First-principles data

We ran r2SCAN+rVV10 on NbTa$_{2}$Te$_{4}$Se$_{2}$ [P3m1] and found that its magnetic moment per atom is 0.00 μB per atom.
We ran r²SCAN on Ir$_{4}$ScLa$_{2}$As$_{3}$ [P-4m2] and found that its ⟨q$_{Bader}$⟩(La) is 1.57 e, its ⟨q$_{Bader}$⟩(Sc) is 1.52 e, its ⟨q$_{Bader}$⟩(Ir) is -0.96 e and its ⟨q$_{Bader}$⟩(As) is -0.28 e.